Computed values

tetragonal In4Mg4Zn [I4/mmm] | DFT-r2SCAN | lightness (L*) 95 | CIELAB a* (+ red, − green) 0.00 | color parameter b* -1 | CIE 1976 a,b chroma 1
monoclinic CuLa3Ru [C2/m] | DFT-r2SCAN | lightness (L*) 81 | CIELAB a* (+ red, − green) -1 | color parameter b* 2 | CIE 1976 a,b chroma 2
hexagonal Co3SiW2 [P63/mmc] | DFT-r2SCAN | lightness (L*) 79 | CIELAB a* (+ red, − green) 0.00 | color parameter b* 0.00 | CIE 1976 a,b chroma 1
orthorhombic Cu4Si4Y2Zr [Immm] | DFT-r2SCAN | lightness (L*) 76 | CIELAB a* (+ red, − green) -2 | color parameter b* -1 | CIE 1976 a,b chroma 2
tetragonal AlMn2Ni [I-4m2] | DFT-r2SCAN | lightness (L*) 76 | CIELAB a* (+ red, − green) 3 | color parameter b* -3 | CIE 1976 a,b chroma 4
cubic CaIrPdY [F-43m] | DFT-r2SCAN | lightness (L*) 82 | CIELAB a* (+ red, − green) -1 | color parameter b* 13 | CIE 1976 a,b chroma 13
tetragonal B2Fe4MnSi [I4/mcm] | DFT-r2SCAN | lightness (L*) 79 | CIELAB a* (+ red, − green) 0.00 | color parameter b* 5 | CIE 1976 a,b chroma 5
tetragonal CaSe4Y3 [I4/mmm] | DFT-r2SCAN | lightness (L*) 68 | CIELAB a* (+ red, − green) 23 | color parameter b* 65 | CIE 1976 a,b chroma 69
monoclinic Ni2Y4Zn3 [P2/m] | DFT-r2SCAN | lightness (L*) 78 | CIELAB a* (+ red, − green) 1 | color parameter b* 3 | CIE 1976 a,b chroma 3
orthorhombic H5PaTc [Immm] | DFT-r2SCAN | lightness (L*) 73 | CIELAB a* (+ red, − green) 4 | color parameter b* -2 | CIE 1976 a,b chroma 5
tetragonal BaGa2PdPt [P4/nmm] | DFT-r2SCAN | lightness (L*) 82 | CIELAB a* (+ red, − green) -4 | color parameter b* 14 | CIE 1976 a,b chroma 15
rhombohedral HfInS2 [R-3m] | DFT-r2SCAN | lightness (L*) 63 | CIELAB a* (+ red, − green) 26 | color parameter b* -4 | CIE 1976 a,b chroma 27
GdCo2B2 [I4/mmm] | DFT-r2SCAN | lightness (L*) 73 | CIELAB a* (+ red, − green) 1 | color parameter b* 7 | CIE 1976 a,b chroma 7
orthorhombic Ge5Pt3Sm2 [Ibam] | DFT-r2SCAN | lightness (L*) 76 | CIELAB a* (+ red, − green) 2 | color parameter b* 0.00 | CIE 1976 a,b chroma 2
tetragonal Lu3PdRu2 [P4/mmm] | DFT-r2SCAN | lightness (L*) 75 | CIELAB a* (+ red, − green) 5 | color parameter b* 11 | CIE 1976 a,b chroma 12
Zr5Bi2 [C2/c] | DFT-r2SCAN | lightness (L*) 77 | CIELAB a* (+ red, − green) 1 | color parameter b* 1 | CIE 1976 a,b chroma 1
tetragonal Ir3NiSi2 [P-4m2] | DFT-r2SCAN | lightness (L*) 82 | CIELAB a* (+ red, − green) -1 | color parameter b* 11 | CIE 1976 a,b chroma 11
Sc2HfNb3N6 [C2/m] | DFT-r2SCAN | lightness (L*) 87 | CIELAB a* (+ red, − green) -2 | color parameter b* 8 | CIE 1976 a,b chroma 9
orthorhombic Al2Pd8Zr [Immm] | DFT-r2SCAN | lightness (L*) 78 | CIELAB a* (+ red, − green) 3 | color parameter b* -3 | CIE 1976 a,b chroma 5
orthorhombic Bi3La2Sn3 [Pmmm] | r2SCAN+rVV10 | lightness (L*) 85 | CIELAB a* (+ red, − green) 0.00 | color parameter b* 2 | CIE 1976 a,b chroma 2
hexagonal Cu2Sc3Zn3 [P-62m] | DFT-r2SCAN | lightness (L*) 81 | CIELAB a* (+ red, − green) -5 | color parameter b* 6 | CIE 1976 a,b chroma 8
CaLaIrPd [F-43m] | DFT-r2SCAN | lightness (L*) 78 | CIELAB a* (+ red, − green) 2 | color parameter b* 4 | CIE 1976 a,b chroma 4
Tl2AgHg2Br8 [C2/m] | r2SCAN+rVV10 | lightness (L*) 47 | CIELAB a* (+ red, − green) 1 | color parameter b* 1 | CIE 1976 a,b chroma 1
tetragonal AuHf2In [P4/mmm] | DFT-r2SCAN | lightness (L*) 73 | CIELAB a* (+ red, − green) 6 | color parameter b* 2 | CIE 1976 a,b chroma 6
tetragonal AgZr2 [P4/nmm] | DFT-r2SCAN | lightness (L*) 78 | CIELAB a* (+ red, − green) -2 | color parameter b* -2 | CIE 1976 a,b chroma 3
orthorhombic AgCaPdSr [Amm2] | DFT-r2SCAN | lightness (L*) 81 | CIELAB a* (+ red, − green) 1 | color parameter b* 9 | CIE 1976 a,b chroma 9
orthorhombic Au5Mg2Rh [Pbam] | DFT-r2SCAN | lightness (L*) 82 | CIELAB a* (+ red, − green) 3 | color parameter b* 0.00 | CIE 1976 a,b chroma 3
Y2IrPdC [P4/mmm] | DFT-r2SCAN | lightness (L*) 72 | CIELAB a* (+ red, − green) 1 | color parameter b* 7 | CIE 1976 a,b chroma 7
tetragonal In5PdSr [P4/mmm] | DFT-r2SCAN | lightness (L*) 88 | CIELAB a* (+ red, − green) 2 | color parameter b* 2 | CIE 1976 a,b chroma 3
tetragonal La2Pt3Si4Ti [P-4m2] | DFT-r2SCAN | lightness (L*) 76 | CIELAB a* (+ red, − green) -3 | color parameter b* 5 | CIE 1976 a,b chroma 6
orthorhombic ordered Ba0.5Ca0.5Pt5 [Pmmm] | DFT-r2SCAN | lightness (L*) 84 | CIELAB a* (+ red, − green) -2 | color parameter b* 3 | CIE 1976 a,b chroma 3
Ti2Pt9Au [P4/mmm] | DFT-r2SCAN | lightness (L*) 84 | CIELAB a* (+ red, − green) -1 | color parameter b* -2 | CIE 1976 a,b chroma 2